First-principles data

titanium(IV) oxide(B) [C2/m, monoclinic], shear strain of +2.25% between the [001] and [010] directions by LDA+U → computed smallest direct gap 3.307 eV; vs expt.: unstrained TiO2 (anatase, I41/amd): smallest direct gap 3.5 eV
AlSc4InN6 [P3m1] by DD-r2SCANH → computed band gap 1.56 eV